{"compound": "PtPdSi2", "space_group": "Pmc21", "method": "PET-MAD-S 1.6 (machine-learned potential)", "lowest q = 0 optical phonon frequency ν_opt (minus sign if imaginary) [cm⁻¹]": 46.11}